DFT results

H2 adsorbed on a full inhibitor layer of pivalic acid (bound by tBuCOOH + OH* → C5H9O2* + H2O; 2.8 per nm²) on amorphous SiO₂ with 4.1 OH/nm² (supercell area of 1.45 nm²) was studied in r2SCAN+rVV10 (remark: one patch of a glass that a learned potential made; the slab has a lower form), where its adsorption-induced change in cell dipole moment, positive with the positive end outward equals -0.01 e Å, its ΔZPE for adsorption equals 0.05 eV and its entropy of adsorption in the harmonic approximation at 250 °C and 1 bar equals -70 J/(mol K).

Within r2SCAN on r2SCAN+rVV10 geometries, a surface In atom (bonded to 3 O, and to C of the adsorbate; 0.6 Å below the adsorbate-free surface's top heavy atom) beside reacted AlMe3 (split into C2H6Al (on O and Zn) and CH3 (on In)) on bare amorphous InGaZnO4 (coverage 0.86 per nm²) (remark: one small patch, and a learned potential made the glass; other products may be lower) is found to have a ground-state Bader charge of In of 1.63 e and a Bader atomic charge q(In) in the core-hole final state, hole charge counted of 2.05 e.

Within HISS, a substitutional N impurity at the O site neighboring a H interstitial defect (N_O–Hᵢ) in monoclinic HfO₂ [No. 14] (3-fold Hf-coordinated O site, mean distance 2.08 Å, total magnetic moment 1 μB for q = +1 and 0 μB for q = 0) (remark: one charge is never the lowest (negative U)) is found to have a configuration-coordinate difference ΔQ between the q = +1 and q = 0 equilibrium geometries of 2.99 amu^½ Å and a maximum displacement of any atom between the q = +1 and q = 0 geometries of 0.24 angstrom.